gas-phase dissociative ionization e⁻ + SnMe3(OMe) → SnMe3⁺ + OCH3 + 2 e⁻ / B2GP-PLYP-D3(BJ)//ωB97X-D3(BJ) (remark: not checked against measurements) / thermochemical threshold energy at 0 K 9.82 eV
gas-phase dissociative ionization e⁻ + Ga(NHMe)3 → Ga(NHMe)2⁺ + NHMe + 2 e⁻ / PBE0-D3(BJ)//ωB97X-D3(BJ) (remark: not checked against measurements) / thermochemical threshold energy at 0 K 9.68 eV